Calculated properties

According to DFT-PBEsol, orthorhombic Li3Lu2ScPt3Sn3 (Imm2, No. 44) (keeping the Li3Lu2ScPt3Ge3 lattice) has a lowest Γ-point phonon frequency excluding acoustic modes (imaginary reported as negative) of 76.25 cm-1.